clean c-TaN(100) with a distorted structure, surface Ta atom (bonded to 5 N, and to N of the adsorbate; 0.4 Å below the adsorbate-free surface's top heavy atom; one of 2 alike) beside intact adsorbed HfCp(NMe2)3, adsorbed at a surface density of 0.65 × 10¹⁴ per cm² by r2SCAN+rVV10 (remark: the thin slab distorts; the surface is metastable, as it has a lower form; a bond of the surface opens) -> minimum bond distance r_min(Ta–N) 2.23 Å, largest bond length d(Ta–N) 2.48 Å, d(Ta–N_ads) 2.21 Å